First-principles data

Zr8Ir5RhNi2 (space group Cm) by r²SCAN -> density of states within about 0.4 eV of the Fermi level 0.673 states/eV per atom
Cr4SbP7 (space group P1) by vdW-DF -> density of states within about 0.4 eV of the Fermi level 0.473 states/eV per atom
CGe13Si2 (space group P3m1), -1% biaxial strain in the (0001) plane by HSE -> density of states within about 0.4 eV of the Fermi level 0.037 states/eV per atom
zirconium niobium iron phosphide (ZrNbFe2P2) (space group Pmn21), +4.5% shear strain between [001] and [010] by AM05 (remark: doubtful: the average over energy may be far from the value at the Fermi level itself, and can even change the other way) -> density of states within about 0.4 eV of the Fermi level 0.666 states/eV per atom
Pd2Zn intermetallic (space group Pnma) by r²SCAN -> density of states within about 0.4 eV of the Fermi level 0.314 states/eV per atom
NbMoCo10 intermetallic (space group R-3) by r²SCAN -> density of states within about 0.4 eV of the Fermi level 0.973 states/eV per atom, spin polarisation near the Fermi level -49.46 %, largest spin moment on one atom 1.561 μB
strontium iron oxide (Sr2Fe3O5) (space group Cmmm), no spin by GGA-PBEsol -> density of states within about 0.4 eV of the Fermi level 1.201 states/eV per atom, energy relative to the ferromagnetic start 558.1 meV per Fe atom
AuSbAs (space group P213) by WC -> density of states within about 0.4 eV of the Fermi level 0.396 states/eV per atom
Si2CGe (space group Cm) by r²SCAN -> density of states within about 0.4 eV of the Fermi level 0.086 states/eV per atom
lanthanum hexaboride (LaB6) (space group P4/mmm), on the lattice of PuB6 by HISS -> density of states within about 0.4 eV of the Fermi level 0.105 states/eV per atom
InPtSi (space group Pnma) by TM -> density of states within about 0.4 eV of the Fermi level 0.307 states/eV per atom
ordered TiSe1.2Te0.8 (space group P-3m1) by HSE -> density of states within about 0.4 eV of the Fermi level 0.285 states/eV per atom
ordered Hf0.5Zr0.5C (space group P3m1) by GGA-PBEsol -> density of states within about 0.4 eV of the Fermi level 0.171 states/eV per atom, energy relative to the P63/mmc order 8.784 meV/atom
zinc tantalum oxide (Zn2Ta3O8) (space group C2/m) by GGA-PBEsol -> density of states within about 0.4 eV of the Fermi level 0.320 states/eV per atom
Sn3Nb2SSe9 (space group P3m1) by r2SCAN+rVV10 -> density of states within about 0.4 eV of the Fermi level 0.280 states/eV per atom
MoGa2SbO8 (space group Cmmm) by GGA-PBEsol (remark: not the ground state) -> density of states within about 0.4 eV of the Fermi level 0.087 states/eV per atom, spin polarisation near the Fermi level 35.96 %, largest spin moment on one atom 0.763 μB